Computed values

Q: What does r²SCAN on HSE06 geometries give for a pair made of titanium incorporated on the silicon sublattice and phosphorus incorporated on the silicon sublattice in β-silicon nitride (charge -2, spin 1/2, about C1 symmetry, nucleus: N with 1 P at 1.66 Å, 1 Si at 1.69 Å and 1 Ti at 1.94 Å, 1.94 Å from the atom with the most spin) (remark: in a test radical the isotropic part was over 25% off the all-electron value)?
A: The a_iso(¹⁴N) is -2.99 MHz and the ¹⁴N anisotropic hyperfine constant b (A∥ = a + 2b) is -0.66 MHz.

Q: What does DD-PBE0 on HSE06 geometries give for a pair made of magnesium incorporated on the boron sublattice and magnesium incorporated on the boron sublattice in h-boron nitride (at the measured lattice, charge -1, spin 1/2, about C1 symmetry, nucleus: N with 3 B at 1.42 to 1.47 Å, 2.45 Å from the atom with the most spin) (remark: this charge is never the stable one)?
A: The a_iso(¹⁴N) is 9.50 MHz, the ¹⁴N anisotropic hyperfine constant b (A∥ = a + 2b) is 2.04 MHz, the ¹⁴N NQCC is 0.44 MHz and the Voronoi spin population of the atom is 0.029 electrons.

Task: estimate the PBEsol on HSE06 geometries result for a pair made of a missing aluminum atom and sulfur incorporated on the nitrogen sublattice in aluminum nitride (AlN) (charge 0, spin 1, about Cs symmetry, nucleus: N with 4 Al at 1.89 to 1.90 Å, 2.9 Å from the atom with the most spin, mean of 2 alike, the lower in isotropic coupling's size of 2 such).
Answer: a_iso(¹⁴N) 1.26 MHz, ¹⁴N anisotropic hyperfine constant b (A∥ = a + 2b) 1.08 MHz, ¹⁴N NQCC -0.06 MHz and Voronoi spin population of the atom 0.039 electrons

Q: What does DD-PBE0 on HSE06 geometries give for a pair made of nitrogen incorporated on the oxygen sublattice and lithium incorporated on the gallium sublattice in beta-gallium oxide in C2/m (charge +2, spin 1/2, on the Ga site with 4 O at a mean 1.84 Å and the O site with 3 Ga at a mean 1.87 Å, about C1 symmetry, nucleus: N with 2 O at 1.33 to 1.34 Å, 1 Ga at 2.06 Å and 1 Li at 2.15 Å, part of the defect and with the most spin)?
A: The a_iso(¹⁴N) is 45.0 MHz, the ¹⁴N anisotropic hyperfine constant b (A∥ = a + 2b) is 34.9 MHz, the ¹⁴N NQCC is 4.41 MHz and the Voronoi spin population of the atom is 0.568 electrons.

Q: What does DD-PBE0 on HSE06 geometries give for N on O's site next to O on N's site in Si2N2O in Cmc21 (charge -1, spin 1/2, about C1 symmetry, nucleus: N with 3 Si at 1.72 to 1.75 Å, 1.75 Å from the atom with the most spin, the lower in isotropic coupling's size of 2 such) (remark: this charge is never the stable one)?
A: The a_iso(¹⁴N) is 24.5 MHz, the ¹⁴N anisotropic hyperfine constant b (A∥ = a + 2b) is 2.83 MHz, the ¹⁴N NQCC is -2.17 MHz and the Voronoi spin population of the atom is 0.059 electrons.

Task: estimate the r²SCAN on HSE06 geometries result for a pair made of a nitrogen self-interstitial and scandium incorporated on the gallium sublattice in gallium nitride (GaN) (charge 0, spin 1/2, about C1 symmetry, nucleus: N with 1 N at 1.34 Å, 2 Ga at 1.92 to 1.95 Å and 1 Sc at 2.16 Å, part of the defect, 1.34 Å from the atom with the most spin) (remark: in a test radical the isotropic part was over 25% off the all-electron value).
Answer: a_iso(¹⁴N) 13.4 MHz and ¹⁴N anisotropic hyperfine constant b (A∥ = a + 2b) 12.4 MHz

Q: What does PBEsol on HSE06 geometries give for N on P's site next to a vacancy of P in zinc-blende InP in F-43m (charge 0, spin 1/2, about C1 symmetry, nucleus: N with 4 In at 2.22 to 2.25 Å, part of the defect, 2.25 Å from the atom with the most spin) (remark: this charge is never the stable one)?
A: The a_iso(¹⁴N) is 48.0 MHz, the ¹⁴N anisotropic hyperfine constant b (A∥ = a + 2b) is 2.84 MHz, the ¹⁴N NQCC is -0.41 MHz and the Voronoi spin population of the atom is 0.087 electrons.

Task: estimate the DD-PBE0 on HSE06 geometries result for a pair made of nitrogen incorporated on the oxygen sublattice and nitrogen incorporated on the oxygen sublattice in rutile tin dioxide (charge +1, spin 1/2, about C1 symmetry, nucleus: N with 1 N at 1.42 Å and 3 Sn at 2.14 to 2.23 Å, part of the defect, 1.42 Å from the atom with the most spin) (remark: this charge is never the stable one).
Answer: a_iso(¹⁴N) 1.22 MHz, ¹⁴N anisotropic hyperfine constant b (A∥ = a + 2b) 9.68 MHz and Voronoi spin population of the atom 0.179 electrons

Task: estimate the DD-PBE0 on HSE06 geometries result for a pair made of yttrium incorporated on the hafnium sublattice and nitrogen incorporated on the oxygen sublattice in ordered Hf0.5Zr0.5O2 in Pc (polar orthorhombic phase, Hf and Zr in alternate (001) planes, charge +3, spin 1/2, on the O site with 2 Hf and 1 Zr at a mean 2.11 Å, about C1 symmetry, nucleus: N with 2 O at 1.33 to 1.35 Å, 2 Zr at 2.26 to 2.74 Å and 1 Y at 2.34 Å, part of the defect and with the most spin).
Answer: a_iso(¹⁴N) 27.7 MHz, ¹⁴N anisotropic hyperfine constant b (A∥ = a + 2b) 33.5 MHz, ¹⁴N NQCC 4.81 MHz and Voronoi spin population of the atom 0.535 electrons